Calculated properties

* Co6Fe2MnSi3 (No. 139), neutral Co vacancy defect (next to 4 Fe and 4 Si), 24-atom simulation cell: PBE average outward breathing displacement of the defect's nearest neighbours -0.083 Å, maximum host-atom displacement 0.124 Å
* SnK4Te4 (No. 215), neutral Te vacancy defect, 36-atom simulation cell: PBEsol average outward breathing displacement of the defect's nearest neighbours -0.201 Å, maximum host-atom displacement 0.287 Å
* TaSiC2 (No. 160), neutral Ta vacancy defect, 28-atom simulation cell: PBEsol average outward breathing displacement of the defect's nearest neighbours 0.074 Å, maximum host-atom displacement 0.078 Å
* ZrHfSi2O8 (No. 119), neutral Si vacancy defect (site 2 of 2), 36-atom simulation cell: PBE average outward breathing displacement of the defect's nearest neighbours 0.076 Å, maximum host-atom displacement 0.112 Å
* SnCa3H2 (No. 63), neutral Ca vacancy defect (4-fold site), 24-atom simulation cell: PBEsol average outward breathing displacement of the defect's nearest neighbours 0.134 Å, maximum host-atom displacement 0.152 Å
* Al4AgNi2Ru (No. 123), neutral Ni on the Ag site, 32-atom simulation cell: LDA average outward breathing displacement of the defect's nearest neighbours -0.107 Å, maximum host-atom displacement 0.107 Å
* TiWSi2 (No. 25), neutral Si vacancy defect (next to 6 Si, 2 Ti and 4 W), 32-atom simulation cell: PBEsol average outward breathing displacement of the defect's nearest neighbours -0.066 Å, maximum host-atom displacement 0.283 Å
* NbHfCN (No. 160), neutral Hf vacancy defect, 28-atom simulation cell: LDA average outward breathing displacement of the defect's nearest neighbours 0.068 Å, maximum host-atom displacement 0.146 Å
* Sn3Ge2Si (No. 156), neutral Ge vacancy defect (next to 1 Ge and 3 Sn), 24-atom simulation cell: PBEsol average outward breathing displacement of the defect's nearest neighbours -0.452 Å, maximum host-atom displacement 0.506 Å
* Mg3CaO8 (No. 148), neutral Ca on the Mg site, 24-atom simulation cell: LDA average outward breathing displacement of the defect's nearest neighbours 0.161 Å, maximum host-atom displacement 0.450 Å
* AlInO3 (No. 161), neutral O vacancy defect, 40-atom simulation cell: PBE average outward breathing displacement of the defect's nearest neighbours -0.023 Å, maximum host-atom displacement 0.428 Å
* Li6SbAsO8 (No. 3), neutral Li vacancy defect (site 4 of 6), 32-atom simulation cell: PBEsol average outward breathing displacement of the defect's nearest neighbours 0.065 Å, maximum host-atom displacement 0.102 Å
* HfZr2Ti2N5 (Cm), neutral Ti-on-Zr antisite (site 2 of 2), 30-atom cell: r2SCAN average outward breathing displacement of the defect's nearest neighbours -0.047 Å, maximum host-atom displacement 0.061 Å
* 2H-WSe2 (P63/mmc), neutral W vacancy, 24-atom cell: r2SCAN+rVV10 average outward breathing displacement of the defect's nearest neighbours 0.011 Å, maximum host-atom displacement 0.120 Å
* HfZr3O8 (P-4m2), neutral Zr vacancy (site 1 of 2), 48-atom cell: PBE average outward breathing displacement of the defect's nearest neighbours 0.104 Å, maximum host-atom displacement 0.188 Å
* In8PSb7 (P1), neutral Sb vacancy (site 5 of 7), 32-atom cell: PBEsol average outward breathing displacement of the defect's nearest neighbours -0.285 Å, maximum host-atom displacement 1.264 Å